Ti2WC2Si [P3m1]; PET-MAD-S 1.6 (machine-learned potential); bulk elastic modulus: 190 GPa
Al4P2AsSb [#38], (001) in-plane biaxial strain of +1.5%, no out-of-plane cell relaxation; PBEsol; theoretical direct gap Eg,dir: 0.611 eV
Ga5AlP6 [#157]; r²SCAN; formation energy: -0.55 eV per atom
Ga2AlPAs2 [#156], (0001) biaxial strain, ε = +1.5%; r²SCAN; theoretical bandgap: 1.38 eV
LiNbIrTl [#216]; PBEsol; reciprocal of the direction-averaged inverse hole effective mass: 0.264 m0; Hill-averaged shear modulus GH: 58.57 GPa; Young's modulus (Voigt–Reuss–Hill average): 157.2 GPa; C11: 212.8 GPa; C12: 142.8 GPa
Ge3Si [Pmma], -1.5% biaxial strain in the (010) plane; r2SCAN0; theoretical bandgap: 1.53 eV
L21 YCu2In; PET-OMAD-S (machine-learned potential); formation energy: -0.35 eV per atom
In5Al2P4As3 [#160], (0001) biaxial strain, ε = +0.8%; r2SCAN+D4; strain-induced change in total energy: 1.464 meV/atom; mean in-plane stress σ∥ (positive = tensile): 1.159 GPa
CsRbV2N4 [F-43m]; PBEsol (remark: without LO-TO splitting); highest-frequency Γ mode without LO–TO splitting: 1055 cm^-1
Co2NiSi3P6 [#5], (010) biaxial strain, ε = +1.2%; r²SCAN (remark: without LO-TO splitting); highest-frequency Γ mode without LO–TO splitting: 520 cm^-1
ZrMoIr6 [P4/mmm]; PET-MAD-S 1.6 (machine-learned potential); formation energy: -0.58 eV per atom
Hf3As4 [I-43d]; PET-OMat-S (machine-learned potential); V/N: 19.3 Å³ per atom
LaCd3Al2 [#191]; r2SCAN+SOC; average DOS within approximately ±0.2 eV of the Fermi level: 0.526 states/eV per atom
ordered Cs0.5Rb1.5S [#115]; PET-OMat-S (machine-learned potential) (remark: without LO-TO splitting); highest-frequency Γ mode without LO–TO splitting: 168 cm^-1
PdAuIn4 [#123]; PET-OMat-S (machine-learned potential); Hill-averaged shear modulus GH: 25.05 GPa; Young's modulus (Voigt–Reuss–Hill average): 65.44 GPa; C11: 88.58 GPa; C12: 36.96 GPa; C13: 42.51 GPa; C33: 84.71 GPa
Cd6ZnSe3Te4 [R3m]; PBEsol; theoretical direct gap Eg,dir: 0.174 eV
TaIr [#63]; rev-vdW-DF2; average DOS within approximately ±0.2 eV of the Fermi level: 0.591 states/eV per atom; average electron speed at the Fermi level: 4.081 10⁵ m/s; relative energy vs. the P4/mmm polymorph: 13.82 meV/atom
Y2SH4 [#166]; r2SCAN+SOC; reciprocal of the direction-averaged inverse hole effective mass: 0.143 m0
CaYB4 [#191], same cell size and shape as CaScB4; PBEsol; electrical resistivity at 300 K: 23.8 uOhm cm
lithium azide [#166]; PBEsol; formation energy: -0.23 eV per atom [measured: LiN3 (C2/m): formation enthalpy 2.6 kcal/mol (298 K)]
Fe5SiAs [#123], (001) biaxial strain, ε = -1%; PBEsol+DMFT; max. long-lived d moment (PM state): 1.874 Bohr magnetons; max. d-shell μ_inst: 2.318 Bohr magnetons
Y2OH4 [R-3m]; MACE-MPA-0 (machine-learned potential); formation energy: -1.35 eV per atom
Hf2Nb2N3 [Imm2]; PBEsol; lowest zone-centre optic mode frequency (negative when imaginary): 129.3 cm^-1; electron-phonon coupling constant λ: 0.577; electron mean free path λ (300 K): 3.982 nm
CaF2 [Pnma]; r²SCAN; formation energy: -4.21 eV per atom [measured: CaF2 (Fm-3m): formation enthalpy -290.2 kcal/mol (298 K)]
La3ZnCd2 [#123]; PBEsol+SOC; average DOS within approximately ±0.2 eV of the Fermi level: 1.025 states/eV per atom
CsAg3Br4 [#221]; PET-OMAD-S (machine-learned potential); V/N: 29.2 Å³ per atom
Li2AcBSe2S2 [#42]; r²SCAN; direction-averaged optical dielectric constant: 5.658; directionally averaged long-wavelength refractive index: 2.379
PdAuAgIn [#119]; PBEsol (remark: without LO-TO splitting); highest-frequency Γ mode without LO–TO splitting: 169 cm^-1
ZnGaAlSeTe3 [P1]; SevenNet-l3i5 (machine-learned potential); formation energy: -0.51 eV per atom
Sr3InO [Pm-3m]; LDA+U; average DOS within approximately ±0.2 eV of the Fermi level: 1.005 states/eV per atom
MgAuIn [#216]; LDA; V/N: 21.3 Å³ per atom
zirconium germanate [#65]; rigid-ion Morse (force field); bulk elastic modulus: 275 GPa [measured: ZrGeO4 (I41/a): bulk modulus 238 GPa]